DFT results

formula; symmetry; case; functional; work function [eV]
ordered CaIrGa0.5Al0.5(001) surface; C2/c, #15; thickness t = 4.2 Å; r2SCAN; 2.97
Al3AuPt2Zr3(10-10) surface; P-62m, #189; thickness t = 5.9 Å; r2SCAN; 3.58
Ni4Zn; I4/m; (110) surface, 3.9 Å film; PBEsol+SOC; 4.53
ordered InAs0.5Sb0.5(010) surface; C2/m, #12; thickness t = 10.1 Å; HSE06; 4.55